Calculations on the reaction Rh(cod)(Cp)* → Rh(Cp)* + cod* on Rh(111) precovered with 5.7 NH per nm² (1.57 nm² cell, cod: 1,5-cyclooctadiene) with harmonic transition-state theory on optB88-vdW//rev-vdW-DF2 (remark: the same calculation in rev-vdW-DF2 missed its lab check on clean surfaces' barriers; DFT didn't follow the whole path; may be too fast, as any rise to the separated fragments isn't counted) yield a log10 of the forward rate constant in s⁻¹ (200 °C) of -9.9, a log10 of the forward rate constant in s⁻¹ (300 °C) of -5.8, a log10 of the forward rate constant in s⁻¹ (400 °C) of -2.9 and a log10 of the reaction probability per collision from the gas (300 °C, if the layer doesn't block it) of -13.3. Calculations on the reaction WCl5* + SiCl3* → WCl4* + SiCl4* on Si-terminated tetragonal WSi2(112) with harmonic transition-state theory on RPBE//rev-vdW-DF2 (remark: the saddle is mainly another motion than the bond's breaking; a reactant or product has no intact minimum; further bonds break past the saddle) yield a log10 of the forward rate constant in s⁻¹ (200 °C, per site at unit coverages) of -9.0, a log10 of the forward rate constant in s⁻¹ (300 °C, per site at unit coverages) of -5.5 and a log10 of the forward rate constant in s⁻¹ (400 °C, per site at unit coverages) of -3.0. Calculations on AlH(CH3)2Cl(a) → AlH(CH3)Cl(a) + CH3(a), NiAl(110), Al/Ni termination with harmonic transition-state theory on rev-vdW-DF2 (remark: this method missed its lab check on barriers; an earlier saddle may be higher) yield a log10 of the forward rate constant in s⁻¹ (200 °C) of 7.4, a log10 of the forward rate constant in s⁻¹ (300 °C) of 8.1, a log10 of the forward rate constant in s⁻¹ (400 °C) of 8.6 and a log10 of the backward rate constant in s⁻¹ (300 °C, per site at unit coverages) of 4.0. Calculations on the surface reaction cyclo[C(CHCH2)CHCHCHCH](ads) → cyclo[C(CHCH)CHCHCHCH](ads) + H(ads) on Co(0001) with harmonic transition-state theory on rev-vdW-DF2 (remark: this method missed its lab check on barriers) yield a log10 of the forward rate constant in s⁻¹ (200 °C) of 8.8, a log10 of the forward rate constant in s⁻¹ (300 °C) of 9.5, a log10 of the forward rate constant in s⁻¹ (400 °C) of 10.1 and a log10 of the backward rate constant in s⁻¹ (300 °C, per site at unit coverages) of 8.4. With harmonic transition-state theory on RPBE//rev-vdW-DF2, we obtain for the reaction cyclo[C(CCH2)CCHCHCH]* → cyclo[CCCHCHCH]* + CH2C* on Ru/Si-terminated CsCl-type RuSi(110) a log10 of the forward rate constant in s⁻¹ (200 °C) of -2.7, a log10 of the forward rate constant in s⁻¹ (300 °C) of 0.1, a log10 of the forward rate constant in s⁻¹ (400 °C) of 2.1 and a log10 of the backward rate constant in s⁻¹ (300 °C, per site at unit coverages) of 6.0. Calculations on the surface reaction cyclo[C(CH2CH3)CH2CH2CH2CH2CH](ads) → cyclo[C(CH2CH3)CH2CH2CH2CHCH](ads) + H(ads) on Ru(10-15) with harmonic transition-state theory on r²SCAN+rVV10//rev-vdW-DF2 (remark: the same calculation in rev-vdW-DF2 missed its lab check on barriers) yield a log10 of the forward rate constant in s⁻¹ (200 °C) of 13.0, a log10 of the forward rate constant in s⁻¹ (300 °C) of 13.1, a log10 of the forward rate constant in s⁻¹ (400 °C) of 13.1, a log10 of the backward rate constant in s⁻¹ (300 °C, per site at unit coverages) of 6.0 and a log10 of the reaction probability per collision from the gas (300 °C) of 0.0. With harmonic transition-state theory on r²SCAN+rVV10//rev-vdW-DF2, we obtain for the reaction SiH2I2* → SiHI2* + H* on Si-terminated ZrSi2(021) (axes c < a < b) (remark: the same calculation in rev-vdW-DF2 missed its lab check on barriers; no saddle, as the path falls straight to the products; further bonds break past the saddle) a log10 of the forward rate constant in s⁻¹ (200 °C) of 11.9, a log10 of the forward rate constant in s⁻¹ (300 °C) of 11.9, a log10 of the forward rate constant in s⁻¹ (400 °C) of 12.0, a log10 of the backward rate constant in s⁻¹ (300 °C, per site at unit coverages) of -0.3 and a log10 of the reaction probability per collision from the gas (300 °C) of -0.1. Calculations on the reaction Al(CH3CH(CH2)CH3)(acac)* → Al(CH3CH(CH2)CH3)* + acac* on Al-terminated RuAl(100) (acac: acetylacetonate) with harmonic transition-state theory on rev-vdW-DF2 (remark: this method missed its lab check on barriers; DFT didn't follow the whole path) yield a log10 of the forward rate constant in s⁻¹ (200 °C) of -8.8, a log10 of the forward rate constant in s⁻¹ (300 °C) of -4.7, a log10 of the forward rate constant in s⁻¹ (400 °C) of -1.7 and a log10 of the backward rate constant in s⁻¹ (300 °C, per site at unit coverages) of 11.5. Calculations on the surface step NH2* + O* ⟶ NH* + OH* on NbSi2(10-12) terminated by Si with harmonic transition-state theory on RPBE//rev-vdW-DF2 (remark: the surface itself rearranges; the barrier may be too low, as DFT didn't follow the whole path) yield a log10 of the forward rate constant in s⁻¹ (200 °C, per site at unit coverages) of 1.4, a log10 of the forward rate constant in s⁻¹ (300 °C, per site at unit coverages) of 3.4, a log10 of the forward rate constant in s⁻¹ (400 °C, per site at unit coverages) of 4.8 and a log10 of the backward rate constant in s⁻¹ (300 °C, per site at unit coverages) of 7.0. Calculations on the reaction between surface-bound Ta(NH)I and one hydrogen adatom to give Ta(NH) and HI, both adsorbed, on the N-terminated (10-11) face of epsilon-phase TaN with harmonic transition-state theory on RPBE//rev-vdW-DF2 (remark: only an estimate, as no saddle converged) yield a log10 of the forward rate constant in s⁻¹ (200 °C, per site at unit coverages) of -16.3, a log10 of the forward rate constant in s⁻¹ (300 °C, per site at unit coverages) of -11.0 and a log10 of the forward rate constant in s⁻¹ (400 °C, per site at unit coverages) of -7.2. With harmonic transition-state theory on RPBE//rev-vdW-DF2, we obtain for the loss of one H atom from adsorbed CHCHCHCHCCC to the Mo(110) surface, leaving CCHCHCHCCC* and H* a log10 of the forward rate constant in s⁻¹ (200 °C) of 9.6, a log10 of the forward rate constant in s⁻¹ (300 °C) of 10.3, a log10 of the forward rate constant in s⁻¹ (400 °C) of 10.8 and a log10 of the backward rate constant in s⁻¹ (300 °C, per site at unit coverages) of 5.5. With harmonic transition-state theory on RPBE//rev-vdW-DF2, we obtain for WO((CH3)3CN)* decomposition to WO* and (CH3)3CN* over W(110) (remark: an earlier saddle may be higher) a log10 of the forward rate constant in s⁻¹ (200 °C) of 0.0, a log10 of the forward rate constant in s⁻¹ (300 °C) of 2.1, a log10 of the forward rate constant in s⁻¹ (400 °C) of 3.7 and a log10 of the backward rate constant in s⁻¹ (300 °C, per site at unit coverages) of 3.8. With harmonic transition-state theory on rev-vdW-DF2, we obtain for the dissociation of adsorbed CH2CC into adsorbed CHCC and H on the Ni/Si-terminated NiSi(111) surface (remark: this method missed its lab check on barriers) a log10 of the forward rate constant in s⁻¹ (200 °C) of 6.1, a log10 of the forward rate constant in s⁻¹ (300 °C) of 7.3, a log10 of the forward rate constant in s⁻¹ (400 °C) of 8.2 and a log10 of the backward rate constant in s⁻¹ (300 °C, per site at unit coverages) of 3.7. With harmonic transition-state theory on RPBE//rev-vdW-DF2, we obtain for the elementary step *CH3CH(CH2)O → *CH3CH(CH)O + *H on the Si/Ti-terminated (131) facet of TiSi2 (C54 structure, a < b < c) a log10 of the forward rate constant in s⁻¹ (200 °C) of 3.3, a log10 of the forward rate constant in s⁻¹ (300 °C) of 5.0, a log10 of the forward rate constant in s⁻¹ (400 °C) of 6.2 and a log10 of the backward rate constant in s⁻¹ (300 °C, per site at unit coverages) of 8.1. With harmonic transition-state theory on rev-vdW-DF2, we obtain for the step Al(N(CH3)3)* → Al* + N(CH3)3* on the (111) face of Al3Sc, Al/Sc-terminated (remark: this method missed its lab check on barriers) a log10 of the forward rate constant in s⁻¹ (200 °C) of 7.4, a log10 of the forward rate constant in s⁻¹ (300 °C) of 8.5, a log10 of the forward rate constant in s⁻¹ (400 °C) of 9.2 and a log10 of the backward rate constant in s⁻¹ (300 °C, per site at unit coverages) of 8.5. Calculations on dissociation of adsorbed CH3NH into CH2NH* and H* on Si-terminated Mo3Si(110) with harmonic transition-state theory on r²SCAN+rVV10//rev-vdW-DF2 (remark: the same calculation in rev-vdW-DF2 missed its lab check on barriers) yield a log10 of the forward rate constant in s⁻¹ (200 °C) of 2.0, a log10 of the forward rate constant in s⁻¹ (300 °C) of 3.8, a log10 of the forward rate constant in s⁻¹ (400 °C) of 5.1 and a log10 of the backward rate constant in s⁻¹ (300 °C, per site at unit coverages) of 9.7. With harmonic transition-state theory on rev-vdW-DF2, we obtain for the loss of one F atom from adsorbed CF4 to the Cu(111) surface, leaving CF3* and F* (remark: this method missed its lab check on barriers) a log10 of the forward rate constant in s⁻¹ (200 °C) of -5.1, a log10 of the forward rate constant in s⁻¹ (300 °C) of -1.8, a log10 of the forward rate constant in s⁻¹ (400 °C) of 0.5, a log10 of the backward rate constant in s⁻¹ (300 °C, per site at unit coverages) of -0.1 and a log10 of the reaction probability per collision from the gas (300 °C) of -15.5. Calculations on the reaction Al(CH3)3* → Al(CH3)2* + CH3* on Al/Co-terminated CoAl(110) with harmonic transition-state theory on RPBE//rev-vdW-DF2 (remark: it probably has a faster way to split; DFT didn't follow the whole path) yield a log10 of the forward rate constant in s⁻¹ (200 °C) of 11.5, a log10 of the forward rate constant in s⁻¹ (300 °C) of 11.7, a log10 of the forward rate constant in s⁻¹ (400 °C) of 11.8, a log10 of the backward rate constant in s⁻¹ (300 °C, per site at unit coverages) of 3.9 and a log10 of the reaction probability per collision from the gas (300 °C) of -5.9. With harmonic transition-state theory on RPBE//rev-vdW-DF2, we obtain for the formation of Ti(N(CH3)2)2Cl* and Al(CH3)3Cl* from Ti(N(CH3)2)2Cl2* and Al(CH3)3* on the Al termination of γ-TiAl(110) (remark: the saddle is only one stage's, and another may be higher; DFT didn't follow the whole path) a log10 of the forward rate constant in s⁻¹ (200 °C, per site at unit coverages) of 8.0, a log10 of the forward rate constant in s⁻¹ (300 °C, per site at unit coverages) of 9.1, a log10 of the forward rate constant in s⁻¹ (400 °C, per site at unit coverages) of 9.9 and a log10 of the backward rate constant in s⁻¹ (300 °C, per site at unit coverages) of 6.4. Calculations on the surface reaction SiF3I* → SiF3* + I* on the Si-terminated IrSi(011) surface (axes b < a < c) with harmonic transition-state theory on optB88-vdW//rev-vdW-DF2 (remark: the same calculation in rev-vdW-DF2 missed its lab check on barriers) yield a log10 of the forward rate constant in s⁻¹ (200 °C) of 7.5, a log10 of the forward rate constant in s⁻¹ (300 °C) of 8.3, a log10 of the forward rate constant in s⁻¹ (400 °C) of 8.9, a log10 of the backward rate constant in s⁻¹ (300 °C, per site at unit coverages) of -5.5 and a log10 of the reaction probability per collision from the gas (300 °C) of -3.8. With harmonic transition-state theory on rev-vdW-DF2, we obtain for dissociation of adsorbed AlHI2 into AlHI* and I* on Al-terminated Al3Ta(110) (remark: this method missed its lab check on barriers) a log10 of the forward rate constant in s⁻¹ (200 °C) of 7.3, a log10 of the forward rate constant in s⁻¹ (300 °C) of 8.2, a log10 of the forward rate constant in s⁻¹ (400 °C) of 8.9, a log10 of the backward rate constant in s⁻¹ (300 °C, per site at unit coverages) of 12.3 and a log10 of the reaction probability per collision from the gas (300 °C) of 0.0. With harmonic transition-state theory on optB88-vdW//rev-vdW-DF2, we obtain for the reaction tmeda* → CH3N(CH2)CH2CH2N(CH3)CH3* + H* on Si-terminated CoSi2(111) (tmeda: tetramethylethylenediamine) (remark: the same calculation in rev-vdW-DF2 missed its lab check on barriers) a log10 of the forward rate constant in s⁻¹ (200 °C) of -0.1, a log10 of the forward rate constant in s⁻¹ (300 °C) of 2.1, a log10 of the forward rate constant in s⁻¹ (400 °C) of 3.6, a log10 of the backward rate constant in s⁻¹ (300 °C, per site at unit coverages) of 4.9 and a log10 of the reaction probability per collision from the gas (300 °C) of -3.1. Calculations on CNH2* dissociation into NH2* and C* on Ir(111) with harmonic transition-state theory on optB88-vdW//rev-vdW-DF2 (remark: the same calculation in rev-vdW-DF2 missed its lab check on barriers) yield a log10 of the forward rate constant in s⁻¹ (200 °C) of -6.3, a log10 of the forward rate constant in s⁻¹ (300 °C) of -3.0, a log10 of the forward rate constant in s⁻¹ (400 °C) of -0.7 and a log10 of the backward rate constant in s⁻¹ (300 °C, per site at unit coverages) of 2.1. Calculations on the elementary step Ti(CH3CH(CH3)O)(NH3)* → Ti(NH3)* + CH3CH(CH3)O* over N–Ti-terminated TiN(100) with harmonic transition-state theory on r²SCAN+rVV10//rev-vdW-DF2 (remark: the same calculation in rev-vdW-DF2 missed its lab check on barriers) yield a log10 of the forward rate constant in s⁻¹ (200 °C) of -1.5, a log10 of the forward rate constant in s⁻¹ (300 °C) of 1.2 and a log10 of the forward rate constant in s⁻¹ (400 °C) of 3.1. Calculations on scission of CHCHCHCHCH* into CHCHCCHCH* and H* on the (100) face of the δ phase of Ni2Si terminated by Ni (axes b < a < c) with harmonic transition-state theory on r²SCAN+rVV10//rev-vdW-DF2 (remark: the same calculation in rev-vdW-DF2 missed its lab check on barriers) yield a log10 of the forward rate constant in s⁻¹ (200 °C) of 6.9, a log10 of the forward rate constant in s⁻¹ (300 °C) of 8.0, a log10 of the forward rate constant in s⁻¹ (400 °C) of 8.8 and a log10 of the backward rate constant in s⁻¹ (300 °C, per site at unit coverages) of 4.8. Calculations on the reaction chain-C6* → 2 CCC* on Si-terminated tetragonal MoSi2(112) (chain-C6: a chain of bare carbon atoms) with harmonic transition-state theory on r²SCAN+rVV10//rev-vdW-DF2 (remark: the same calculation in rev-vdW-DF2 missed its lab check on barriers) yield a log10 of the forward rate constant in s⁻¹ (200 °C) of -15.4, a log10 of the forward rate constant in s⁻¹ (300 °C) of -10.3 and a log10 of the forward rate constant in s⁻¹ (400 °C) of -6.6. Calculations on the loss of one H atom from adsorbed CH3NHCHCH2 to the Ni(111) surface, leaving CH3NHCCH2* and H* with harmonic transition-state theory on RPBE//rev-vdW-DF2 yield a log10 of the forward rate constant in s⁻¹ (200 °C) of 6.5, a log10 of the forward rate constant in s⁻¹ (300 °C) of 7.6, a log10 of the forward rate constant in s⁻¹ (400 °C) of 8.4, a log10 of the backward rate constant in s⁻¹ (300 °C, per site at unit coverages) of 7.9 and a log10 of the reaction probability per collision from the gas (300 °C) of -8.4. Calculations on dissociation of adsorbed SiH2I into SiHI* and H* on Si-terminated NiSi2(111) with harmonic transition-state theory on r²SCAN+rVV10//rev-vdW-DF2 (remark: the same calculation in rev-vdW-DF2 missed its lab check on barriers) yield a log10 of the forward rate constant in s⁻¹ (200 °C) of 4.6, a log10 of the forward rate constant in s⁻¹ (300 °C) of 5.9, a log10 of the forward rate constant in s⁻¹ (400 °C) of 6.8 and a log10 of the backward rate constant in s⁻¹ (300 °C, per site at unit coverages) of 6.3. Calculations on the reaction Al(CH3)Cl2* → AlCl2* + CH3* on Al/Rh-terminated RhAl(110) with harmonic transition-state theory on RPBE//rev-vdW-DF2 yield a log10 of the forward rate constant in s⁻¹ (200 °C) of 9.0, a log10 of the forward rate constant in s⁻¹ (300 °C) of 9.5, a log10 of the forward rate constant in s⁻¹ (400 °C) of 9.8, a log10 of the backward rate constant in s⁻¹ (300 °C, per site at unit coverages) of 10.1 and a log10 of the reaction probability per collision from the gas (300 °C) of -1.2. Calculations on the loss of one O atom from adsorbed HCHO to the Pt(111) surface, leaving CH2* and O* with harmonic transition-state theory on r²SCAN+rVV10//rev-vdW-DF2 (remark: the same calculation in rev-vdW-DF2 missed its lab check on barriers) yield a log10 of the forward rate constant in s⁻¹ (200 °C) of -2.5, a log10 of the forward rate constant in s⁻¹ (300 °C) of 0.3, a log10 of the forward rate constant in s⁻¹ (400 °C) of 2.2, a log10 of the backward rate constant in s⁻¹ (300 °C, per site at unit coverages) of 0.6 and a log10 of the reaction probability per collision from the gas (300 °C) of -8.7. Calculations on the reaction Mo(N(CH3)2)* + H* → Mo* + HN(CH3)2* on Si-terminated Mo5Si3(110) with harmonic transition-state theory on optB88-vdW//rev-vdW-DF2 (remark: the same calculation in rev-vdW-DF2 missed its lab check on barriers; only an estimate, as no saddle converged) yield a log10 of the forward rate constant in s⁻¹ (200 °C, per site at unit coverages) of -5.4, a log10 of the forward rate constant in s⁻¹ (300 °C, per site at unit coverages) of -2.1, a log10 of the forward rate constant in s⁻¹ (400 °C, per site at unit coverages) of 0.2 and a log10 of the backward rate constant in s⁻¹ (300 °C, per site at unit coverages) of 10.4. Calculations on the reaction Cu(acac)2* → Cu(CH3C(O)CHC(CH2)O)(acac)* + H* on Al-terminated θ-CuAl2(001) precovered with 15.9 Al per nm² (1.83 nm² cell, acac: acetylacetonate) with harmonic transition-state theory on RPBE//rev-vdW-DF2 (remark: a bond is so stretched that an adsorbate may be little more than its pieces; an adsorbed state may be short-lived; it may split as it lands; may be too fast, as any rise to the separated fragments isn't counted) yield a log10 of the forward rate constant in s⁻¹ (200 °C) of -2.2, a log10 of the forward rate constant in s⁻¹ (300 °C) of 0.3 and a log10 of the forward rate constant in s⁻¹ (400 °C) of 2.0.